DFT results

compound & space group & system & theory & result \\
\hline
alpha-PbO2-type SnO$_2$(110) & - & O-terminated, with Sn beneath & DFT (r2SCAN) & filled surface states above valence top 0.57 eV; tensile surface stress averaged over directions -1.0 N/m \\
Mg$_4$(CN$_2$)N$_2$(001) & Pnma & Mg-terminated, with N beneath & DFT (r2SCAN) & filled surface states above valence top 0.12 eV; empty surface states below conduction bottom 1.46 eV; tensile surface stress averaged over directions -0.3 N/m \\
cubic LaAlO3 & Pm-3m & (110) surface, ending in half a plane of O over LaAlO & DFT (r2SCAN) & filled surface states above valence top 0.19 eV; tensile surface stress averaged over directions 0.9 N/m \\
CaMgB$_{14}$(110) & Imma & terminated by half a layer of Mg, with 2 B beneath & DFT (r2SCAN) & filled surface states above valence top 0.79 eV; empty surface states below conduction bottom 0.32 eV; tensile surface stress averaged over directions 0.6 N/m \\
monoclinic In$_2$Ge$_2$O$_7$(010) & - & In-terminated, with 2 O beneath & DFT (r2SCAN) & filled surface states above valence top 0.40 eV; tensile surface stress averaged over directions 1.1 N/m \\
CaAsO$_3$(001) & P-1 & terminated by O (out of AsO$_2$), with AsO (out of AsO$_2$) and As beneath & DFT (r2SCAN) & filled surface states above valence top 0.17 eV; tensile surface stress averaged over directions 0.3 N/m \\
GaTaF$_6$(100) & Fm-3m & F-terminated, with GaTaF$_4$ beneath & DFT (r2SCAN) & filled surface states above valence top 0.43 eV; tensile surface stress averaged over directions 0.0 N/m \\
SrZrF$_6$(111) & Cmme & F-terminated, with F and ZrF beneath & DFT (r2SCAN) & filled surface states above valence top 0.29 eV; tensile surface stress averaged over directions 1.2 N/m \\
CuNb13O33 & C2/m & (001) surface, ending in half a plane of NbO over O & DFT (r2SCAN) & filled surface states above valence top 0.48 eV; empty surface states below conduction bottom 0.43 eV; tensile surface stress averaged over directions 0.8 N/m \\
Zn2Fe(PO4)2·4H2O & P21/c & (102) surface, ending in O over H & r2SCAN+U & filled surface states above valence top 0.27 eV; tensile surface stress averaged over directions 0.1 N/m \\
MgIn$_2$SnAs$_4$(101) & I-42m & terminated by half a layer of Mg, with As beneath & r2SCAN+rVV10 & filled surface states above valence top 0.47 eV; tensile surface stress averaged over directions 0.3 N/m \\
Al2(CN2)3 & R-3c & (11-20) surface, ending in CN4 over 2 C & DFT (r2SCAN) & filled surface states above valence top 1.48 eV; tensile surface stress averaged over directions 1.3 N/m \\
BaZrSiO$_5$(130) & C2/c & terminated by 2 O, with O beneath & DFT (r2SCAN) & filled surface states above valence top 1.10 eV; tensile surface stress averaged over directions 1.4 N/m \\
La$_2$Ti$_2$SiO$_9$(010) & C2/m & terminated by Ti (out of TiO$_4$), with 4 O (out of TiO$_4$) and O beneath & DFT (r2SCAN) & filled surface states above valence top 0.59 eV; tensile surface stress averaged over directions -0.4 N/m \\
X2-Lu$_2$SiO$_5$(10-1) & C2/c & O-terminated, with O and Lu beneath & DFT (r2SCAN) & filled surface states above valence top 0.33 eV; empty surface states below conduction bottom 0.11 eV; tensile surface stress averaged over directions 0.8 N/m \\
CoB4O7 & Cmcm & (100) surface, ending in O over B & r2SCAN+U & filled surface states above valence top 0.80 eV; tensile surface stress averaged over directions 2.7 N/m \\
MgO & Fm-3m & (110) surface, ending in MgO over MgO & DFT (r2SCAN) & filled surface states above valence top 0.96 eV; empty surface states below conduction bottom 1.96 eV; tensile surface stress averaged over directions 1.0 N/m \\
BaB$_2$S$_4$(0001) & R-3c & Ba-terminated, with 3 S beneath & r2SCAN+rVV10 & filled surface states above valence top 0.62 eV; tensile surface stress averaged over directions -0.7 N/m \\
Na$_4$Fe$_2$O$_5$(10-2) & P2$_1$/c & O-terminated, with Na beneath & r2SCAN+U & filled surface states above valence top 0.33 eV; empty surface states below conduction bottom 0.52 eV; tensile surface stress averaged over directions -0.2 N/m \\
Y$_2$Si$_2$O$_7$(011) & P2$_1$/m & O-terminated, with O beneath & DFT (r2SCAN) & filled surface states above valence top 0.72 eV; empty surface states below conduction bottom 0.60 eV; tensile surface stress averaged over directions 0.2 N/m \\
Sr$_2$WO$_5$(11-2) & C2/c & O-terminated, with 2 O, 2 O and 2 Sr beneath & DFT (r2SCAN) & filled surface states above valence top 0.19 eV; tensile surface stress averaged over directions 1.8 N/m \\
La$_2$MgO$_4$(001) & Cmce & terminated by half a layer of O, with O beneath & DFT (r2SCAN) & filled surface states above valence top 0.33 eV; tensile surface stress averaged over directions 0.3 N/m \\
Al$_2$(SeO$_4$)$_3$(10-14) & R-3 & O-terminated, with O and AlO beneath & DFT (r2SCAN) & filled surface states above valence top 0.23 eV; empty surface states below conduction bottom 0.15 eV; tensile surface stress averaged over directions 0.9 N/m \\
AsPO$_4$(001) & Pnma & terminated by 2 O (out of PO$_2$), with As, P (out of PO$_2$) and O beneath & r2SCAN+rVV10 & filled surface states above valence top 0.48 eV; empty surface states below conduction bottom 0.26 eV; tensile surface stress averaged over directions -1.3 N/m \\